Computed values

GaN, Si incorporated on the N sublattice, total spin moment of 1 μB in the +4 charge state and 0 μB in the +3 charge state, with a metastable structure in the +4 charge state; DD-r2SCAN (remark: it has rearranged away from the named sites; one charge is never the lowest (negative U); the same atoms are lower as another defect; an unsure charge correction); generalised configuration coordinate offset ΔQ between the +4 and +3 charge states: 2.57 amu^½ Å; max. atomic displacement, +4/+3: 0.15 Å
HfSiO4 in I41/amd, Al on Si's site, net spin 1 μB at charge 0 and 0 μB at charge -1; DD-r2SCAN (remark: the same atoms are lower as another defect); generalised configuration coordinate offset ΔQ between the 0 and -1 charge states: 3.13 amu^½ Å; max. atomic displacement, 0/-1: 0.19 Å
4H-SiC in P63mc, As on Si's site next to a vacancy of C, on the hexagonal site of C and the hexagonal site of Si, net spin 0 μB at charge +1 and 1 μB at charge 0; HSE06; generalised configuration coordinate offset ΔQ between the +1 and 0 charge states: 1.87 amu^½ Å; max. atomic displacement, +1/0: 0.21 Å
monoclinic HfO2 in P21/c, N on O's site, on the O site with 3 Hf neighbours at a mean 2.08 Å, net spin 1 μB at charge +6 and 0 μB at charge +5, in a metastable form at charge +5; r2SCAN (remark: it has rearranged away from the named sites; an unsure charge correction; one charge would lose its carrier to a band); generalised configuration coordinate offset ΔQ between the +6 and +5 charge states: 3.59 amu^½ Å; max. atomic displacement, +6/+5: 0.43 Å
α-Al$_{2}$O$_{3}$, interstitial C, μ$_{tot}$(q = -1) = 1 μB, μ$_{tot}$(q = -2) = 0 μB; r2SCAN; generalised configuration coordinate offset ΔQ between the -1 and -2 charge states: 2.57 amu^½ Å; max. atomic displacement, -1/-2: 0.34 Å
α-quartz SiO$_{2}$, Au incorporated on the Si sublattice, μ$_{tot}$(q = +1) = 2 μB, μ$_{tot}$(q = 0) = 1 μB; r2SCAN; generalised configuration coordinate offset ΔQ between the +1 and 0 charge states: 5.33 amu^½ Å; max. atomic displacement, +1/0: 0.72 Å
InGaZnO$_{4}$ in P2/m, no. 10, Ag incorporated on the Ga sublattice, cation-ordered structure, total magnetic moment 1 μB for q = -1 and 0 μB for q = -2; HSE06; generalised configuration coordinate offset ΔQ between the -1 and -2 charge states: 3.49 amu^½ Å; max. atomic displacement, -1/-2: 0.37 Å
β-Si$_{3}$N$_{4}$ in P6$_{3}$/m, no. 176, Sb incorporated on the Si sublattice, total spin moment of 1 μB in the 0 charge state and 0 μB in the -1 charge state, with a metastable structure in the 0 charge state; HISS (remark: it has rearranged away from the named sites; one charge is never the lowest (negative U)); generalised configuration coordinate offset ΔQ between the 0 and -1 charge states: 1.11 amu^½ Å; max. atomic displacement, 0/-1: 0.11 Å
Si, interstitial As, μ$_{tot}$(q = 0) = 1 μB, μ$_{tot}$(q = -1) = 0 μB; HISS; generalised configuration coordinate offset ΔQ between the 0 and -1 charge states: 5.45 amu^½ Å; max. atomic displacement, 0/-1: 0.60 Å
A-type La$_{2}$O$_{3}$, La vacancy, total spin moment of 1 μB in the 0 charge state and 0 μB in the -1 charge state, with a metastable structure in the 0 charge state; r2SCAN (remark: the same atoms are lower as another defect); generalised configuration coordinate offset ΔQ between the 0 and -1 charge states: 1.40 amu^½ Å; max. atomic displacement, 0/-1: 0.09 Å
Ge, vacancy–H defect pair (V$_\text{Ge}$–H$_\text{i}$), μ$_{tot}$(q = 0) = 1 μB, μ$_{tot}$(q = -1) = 0 μB; DD-r2SCAN (remark: the spin is unsure); generalised configuration coordinate offset ΔQ between the 0 and -1 charge states: 2.45 amu^½ Å; max. atomic displacement, 0/-1: 0.22 Å
GaP, O–Zn defect pair (O$_\text{P}$–Zn$_\text{Ga}$), μ$_{tot}$(q = 0) = 0 μB, μ$_{tot}$(q = -1) = 1 μB; HSE06 (remark: one charge is never the lowest (negative U)); generalised configuration coordinate offset ΔQ between the 0 and -1 charge states: 7.05 amu^½ Å; max. atomic displacement, 0/-1: 0.69 Å
monoclinic ZrO$_{2}$, Mo incorporated on the Zr sublattice, μ$_{tot}$(q = +1) = 1 μB, μ$_{tot}$(q = 0) = 2 μB; DD-r2SCAN; generalised configuration coordinate offset ΔQ between the +1 and 0 charge states: 1.73 amu^½ Å; max. atomic displacement, +1/0: 0.12 Å